Calculated properties

Within DFT-PBEsol, InGa2ScN4 (space group P3m1, No. 156) (+1% uniaxial strain along [0001], other dimensions held) is found to have a lowest zone-center optical phonon frequency (negative if imaginary) of 76.43 cm^-1.
NaZn2 (space group P6/mmm, No. 191) was studied in PET-OMAD-S (machine-learned potential), where its lowest zone-center optical phonon frequency (negative if imaginary) equals 65.54 cm^-1.
Within GFN1-xTB (tight binding), B3PAs2 (space group Imm2) (+2.4% biaxial strain in the (100) plane) is found to have a lowest zone-center optical phonon frequency (negative if imaginary) of 171.7 cm^-1.
Na4RhO4 (space group I4/m, No. 87) was studied in MACE-MPA-0 (machine-learned potential), where its lowest zone-center optical phonon frequency (negative if imaginary) equals 131.3 cm^-1.
Sn3SiO8 (space group C2/m) (on the lattice of Ge3SiO8) was studied in DFT-PBE, where its lowest zone-center optical phonon frequency (negative if imaginary) equals 116.1 cm^-1, its mean clamped-ion dielectric constant equals 3.868 and its n_avg (long-wavelength limit, mean over directions) equals 1.967.
Within DFT (LDA), Mo3Ag (space group Pm-3n, No. 223) is found to have a lowest zone-center optical phonon frequency (negative if imaginary) of 106.8 cm^-1.
Within SevenNet-l3i5 (machine-learned potential), In2Ga3P5 (space group C2, No. 5) is found to have a lowest zone-center optical phonon frequency (negative if imaginary) of 83.44 cm^-1.
tetragonal SiS2 (space group I-42d) (-0.8% biaxial strain in the (001) plane) was studied in DFT-PBE, where its lowest zone-center optical phonon frequency (negative if imaginary) equals 112.9 cm^-1, its mean clamped-ion dielectric constant equals 5.108, its n_avg (long-wavelength limit, mean over directions) equals 2.260 and its optical birefringence (extraordinary minus ordinary) equals 0.044.
Within SevenNet-0+D3(BJ) (machine-learned potential), Mg2Cd3Sn3O8 (space group C2) (remark: doubtful: it relaxed to a cell whose proportions differ from the given one's by over 8%) is found to have a lowest zone-center optical phonon frequency (negative if imaginary) of -56.56 cm^-1.
CdHgZn2Te4 (space group P3m1) was studied in PET-OMAD-S (machine-learned potential), where its lowest zone-center optical phonon frequency (negative if imaginary) equals 20.58 cm^-1.
hcp silver was studied in EAM (force field), where its lowest zone-center optical phonon frequency (negative if imaginary) equals 64.05 cm^-1.
2H-SiC (space group P63mc) (-1.5% biaxial strain in the (0001) plane) was studied in DFT-PBE, where its lowest zone-center optical phonon frequency (negative if imaginary) equals 254.8 cm^-1.
Within MACE-MPA-0 (machine-learned potential), B6Sb (space group R-3m, No. 166) is found to have a lowest zone-center optical phonon frequency (negative if imaginary) of 140.9 cm^-1.
Pb2AsVO6 (space group Pmm2, No. 25) was studied in SevenNet-0 (machine-learned potential) (remark: doubtful: it relaxed to a cell whose proportions differ from the given one's by over 8%), where its lowest zone-center optical phonon frequency (negative if imaginary) equals -229.5 cm^-1.
tin dioxide (space group P3_221, No. 154) was studied in DFT-PBEsol, where its lowest zone-center optical phonon frequency (negative if imaginary) equals 96.11 cm^-1, its mean clamped-ion dielectric constant equals 3.971 and its n_avg (long-wavelength limit, mean over directions) equals 1.993. Experiment gives SnO2 (rutile, P42/mnm) an electronic permittivity of 3.92 (low temperature). Experiment gives SnO2 (tetragonal, P42/mnm) a refractive index of 1.997 (293 K).
tungsten triselenide (space group Pm-3m, No. 221) was studied in DFT-PBE, where its lowest zone-center optical phonon frequency (negative if imaginary) equals -54.37 cm^-1.